According to hybrid DFT (HSE06), an N vacancy near the interface of Si3N4 on GaN(1-100) (5.2 Å into the amorphous Si3N4 from interface 2, at a site bonded to 3 Si) (remark: one site in one model; one charge is only metastable; this method missed its lab check; includes rebonding) has an optical (vertical) defect level for charge -1 → 0, referenced to the valence band edge of GaN of 1.82 eV, a reorganization energy in the final charge state, q = -1 → 0 of 2.01 eV and a configuration-coordinate difference ΔQ between the 0 and -1 charge states of 8.8 amu^½ Å.